DFT results

We ran r2SCAN+rVV10 on initially bare ZrN(100), after adsorbing 4.8 Cl per nm² (0.84 nm² cell) and found that its broken back-bond count per simulation cell is 0.

We ran r2SCAN+rVV10 on O-adsorbed Ir(100) (θ = 13.6 O/nm², initially adsorbate-free surface) (1.18 nm^2 surface supercell) and found that its broken back-bond count per simulation cell is 0.

We ran r2SCAN+rVV10 on Si(111) (top Si atoms each bonded to one OH) after replacing 7.8 OH/nm² with F (1.15 nm^2 surface supercell) and found that its broken back-bond count per simulation cell is 0.

When Ge(110) terminated with 1 ML H (one per top Ge atom) and loaded with 4.4 HCl/nm² (1.36 nm^2 surface supercell) is calculated with r2SCAN+rVV10 (remark: a rebuilt layer, which a real surface needn't reach), the broken back-bond count per simulation cell is 6.